{"compound": "ZnCaP", "space_group": "C2/m, monoclinic", "method": "r2SCAN", "average volume per atom [Å³ per atom]": 21.1}
{"compound": "Sn₃AgNi₃", "space_group": "Cm, monoclinic", "method": "PET-OMat-S (machine-learned potential)", "average volume per atom [Å³ per atom]": 17.6}
{"compound": "Sc2Ga4AlInO12", "space_group": "C2", "method": "r2SCAN", "average volume per atom [Å³ per atom]": 11.5}
{"compound": "Ba₄Rb₃CsAs₂Sb₂", "space_group": "I4mm, tetragonal", "method": "r2SCAN", "average volume per atom [Å³ per atom]": 48.1}
{"compound": "Co₄Fe", "space_group": "P3̄m1, trigonal", "method": "EAM (force field)", "average volume per atom [Å³ per atom]": 11.2}
{"compound": "Al₅NiCoTi₄", "space_group": "Pm, monoclinic", "method": "MACE-MPA-0 (machine-learned potential)", "average volume per atom [Å³ per atom]": 15.1}
{"compound": "Hf2TiS2Se4", "space_group": "P-1", "method": "rVV10", "average volume per atom [Å³ per atom]": 23.8}
{"compound": "K3InF4", "space_group": "R3m", "method": "r2SCAN", "average volume per atom [Å³ per atom]": 19.7}